DFT results

| Compound | Case | Functional | Remark | Result |
|---|---|---|---|---|
| breakup of surface-bound CH3OH into adsorbed CH3 and OH fragments on the (321) face of molybdenum already carrying 2.7 CH2CHCH2 per square nanometer | 1.11 nm² cell | r²SCAN+rVV10//rev-vdW-DF2 | the same calculation in rev-vdW-DF2 missed its lab check on clean surfaces' barriers; a structure isn't fully relaxed | activation barrier from the adsorbed reactant 0.73 eV; reverse activation barrier from the separately adsorbed products 2.91 eV; energy of the transition state less that on the clean surface, both relative to the gas 0.28 eV |
| dissociation of adsorbed RhF6 into adsorbed RhF5 and F on Al-precovered Rh(111) (11.9 Al atoms per nm²) | 1.01 nm² cell | rev-vdW-DF2 | this method missed its lab check on clean surfaces' barriers; it may split as it lands; the search may have missed a lower arrangement of the layer; further bonds break past the saddle | activation barrier from the adsorbed reactant 0.03 eV |
| the reaction SiH2I2* → SiHI2* + H* on Si-terminated Mo3Si(110) precovered with 8.9 Cl per nm² | 1.35 nm² cell | rev-vdW-DF2 | this method missed its lab check on clean surfaces' barriers; it may split as it lands; the barrier may be too high, as the path starts above the reactants' lowest state; the surface itself rearranges; the layer rearranges into a higher form than its reference, and a lower one may exist | activation barrier from the adsorbed reactant 2.46 eV |
| elementary step Ir(CH2CHCH2)3* + * → Ir(CH2CHCH2)2(CH2CHCH)* + H* on Ir(100) | - | r²SCAN+rVV10//rev-vdW-DF2 | the same calculation in rev-vdW-DF2 missed its lab check | activation barrier from the adsorbed reactant 0.54 eV; energy of the transition state relative to the gas-phase reactant -1.68 eV |
| reaction Al(acac)Cl* → Al(acac)* + Cl* on Al-terminated Ni2Al3(10-11) | acac: acetylacetonate | r²SCAN+rVV10//rev-vdW-DF2 | the same calculation in rev-vdW-DF2 missed its lab check; the saddle has no imaginary mode on a rigid slab | activation barrier from the adsorbed reactant 0.67 eV |
| MoOCl4* → MoOCl3* + Cl* on I-precovered, Si-terminated tetragonal MoSi2(112) (5.6 I/nm²) | 1.24 nm² cell | RPBE//rev-vdW-DF2 | the surface itself rearranges; the layer rearranges into a higher form than its reference, and a lower one may exist; the search may have missed a lower arrangement of the layer; the reactant is unbound in this method, so this means little | activation barrier from the adsorbed reactant 0.09 eV |
| reaction Hf(CH3O)(MeCp)2(CH3)* → Hf(CH3O)(MeCp)(CH3)* + (MeCp)* on Hf/N-terminated HfN(100) | - | rev-vdW-DF2 | this method missed its lab check; only an estimate, as no saddle converged | activation barrier from the adsorbed reactant 0.37 eV; energy of the transition state relative to the gas-phase reactant -1.89 eV |
| elementary step CCHCHCO* + * → CCHCHC* + O* on Pt(111) | - | RPBE//rev-vdW-DF2 | - | activation barrier from the adsorbed reactant 2.79 eV |
| the reaction AlH(CH3)Cl* → AlHCl* + CH3* on Al-terminated NiAl(100) | - | r²SCAN+rVV10//rev-vdW-DF2 | the same calculation in rev-vdW-DF2 missed its lab check | activation barrier from the adsorbed reactant 0.50 eV; energy of the transition state relative to the gas-phase reactant -2.28 eV |
| Ta–Br bond cleavage in TaBr* on Al-terminated Al3Ta(110) precovered to 9.3 C per nm² | 1.4 nm² cell | rev-vdW-DF2 | this method missed its lab check on clean surfaces' barriers; the surface itself rearranges; an adsorbed state may be short-lived; the layer has a lower arrangement that the search missed; the search may have missed a lower arrangement of the layer; may include a further rebuilding of the surface | activation barrier from the adsorbed reactant 1.42 eV |
| reaction HCOOH* → HCO* + OH* on Ru(0001) precovered with 1.3 (Cp) per nm² | 1.59 nm² cell | rev-vdW-DF2 | this method missed its lab check on clean surfaces' barriers | activation barrier from the adsorbed reactant 0.21 eV |
| elementary step CoH(PF3)2* → Co(PF3)2* + H* at the Co/Si-terminated (110) surface of CoSi2 | - | rev-vdW-DF2 | this method missed its lab check | activation barrier from the adsorbed reactant 0.35 eV |
| Al–F scission in adsorbed Al(CH3CH(CH2)CH3)3F yielding surface-bound Al(CH3CH(CH2)CH3)3 and F fragments on Al/Ru-terminated RuAl(110) | - | RPBE//rev-vdW-DF2 | - | activation barrier from the adsorbed reactant 0.80 eV |
| AlI3(ad) → AlI2(ad) + I(ad) on Al/Co-terminated CoAl(110) precovered with 6.6 × 10¹⁴ Cl atoms/cm² | 0.91 nm² cell | r²SCAN+rVV10//rev-vdW-DF2 | the same calculation in rev-vdW-DF2 missed its lab check on clean surfaces' barriers; the energy of spin polarization is rev-vdW-DF2's; the layer rearranges into a higher form than its reference, and a lower one may exist; the saddle has no imaginary mode on a rigid slab; the slab's lower magnetic state isn't used | activation barrier from the adsorbed reactant 0.92 eV |
| reaction HMe-amd* → Me-amd* + H* on Al/Cu-terminated θ-CuAl2(101) | HMe-amd: N,N'-dimethylacetamidine, Me-amd: N,N'-dimethylacetamidinate | rev-vdW-DF2 | this method missed its lab check | activation barrier from the adsorbed reactant 0.73 eV; energy of the transition state relative to the gas-phase reactant -0.76 eV |
| the reaction Si3H8* → SiH3SiH2* + SiH3* on Si-terminated PtSi(011) (axes b < a < c) precovered with 15.8 Si per nm² | 1.58 nm² cell | optB88-vdW//rev-vdW-DF2 | the same calculation in rev-vdW-DF2 missed its lab check on clean surfaces' barriers; the search may have missed a lower arrangement of the layer | activation barrier from the adsorbed reactant 1.03 eV; energy of the transition state relative to the gas-phase reactant 0.37 eV |